Computed values

Crystal  Symmetry  Case  Method  Remark  Result
hexagonal lanthanum(III) oxide  -  Cu incorporated on the La sublattice, charge +1, spin 1/2, about C1 symmetry, nucleus: La with 7 O at 2.34 to 2.82 Å, 2.73 Å from the atom with the most spin  DD-PBE0 on HSE06 geometries  a lower, rearranged state exists  atomic spin population (Voronoi partitioning) -0.005 electrons
zinc blende SiGe  -  W interstitial, an ordered alloy, charge +1, spin 1/2, about C3v symmetry, nucleus: Si with 4 Ge at 2.40 to 2.51 Å and 1 W at 2.44 Å, 2.44 Å from the atom with the most spin, mean of 3 alike  PBEsol on HSE06 geometries  sensitive to the k-mesh  atomic spin population (Voronoi partitioning) 0.015 electrons
wurtzite gallium(III) nitride  -  Mn–F defect pair (Mn_Ga–Fᵢ), charge -1, spin 2, about Cs symmetry, nucleus: Mn with 1 F at 1.82 Å and 4 N at 1.95 to 2.08 Å, part of the defect and with the most spin  PBEsol on HSE06 geometries  -  atomic spin population (Voronoi partitioning) 3.545 electrons
m-hafnium dioxide  -  Zr–Zr defect pair (Zr_Hf–Zr_Hf), charge -1, spin 1/2, about C1 symmetry, nucleus: Hf with 7 O at 2.04 to 2.26 Å, 3.56 Å from the atom with the most spin  HSE06  -  atomic spin population (Voronoi partitioning) 0.010 electrons; atomic d spin population ρ_d (PAW sphere) 0.010 electrons
diamond cubic Si  Fd-3m  Se on Si's site next to interstitial Cl, charge 0, spin 1/2, about Cs symmetry, nucleus: Si with 4 Si at 2.35 to 2.37 Å, 5.82 Å from the atom with the most spin, mean of 2 alike  DD-PBE0 on HSE06 geometries  probably depends on the cell's size; sensitive to the k-mesh  atomic spin population (Voronoi partitioning) 0.007 electrons
hafnium zirconate (HfZrO₄)  Pc  La–Ti defect pair (La_Zr–Ti_Hf), polar orthorhombic phase, Hf and Zr in alternate (001) planes, charge 0, spin 1/2, about C1 symmetry, nucleus: La with 8 O at 2.31 to 2.82 Å, part of the defect, 4.44 Å from the atom with the most spin  PBEsol on HSE06 geometries  a lower, rearranged state exists  atomic spin population (Voronoi partitioning) 0.021 electrons
diamond-cubic Ge  Fd-3m  N on Ge's site next to interstitial O, at the measured lattice, charge 0, spin 1/2, about C1 symmetry, nucleus: Ge with 4 Ge at 2.44 to 2.45 Å, 2.45 Å from the atom with the most spin  r2SCAN on HSE06 geometries  -  atomic spin population (Voronoi partitioning) 0.042 electrons
3C-carborundum  -  Au incorporated on the Si sublattice, 3C polytype, charge -1, spin 1, about C3v symmetry, nucleus: Si with 4 C at 1.82 to 1.90 Å, 3.06 Å from the atom with the most spin, mean of 3 alike  PBEsol on HSE06 geometries  the ground state is unsure  atomic spin population (Voronoi partitioning) 0.015 electrons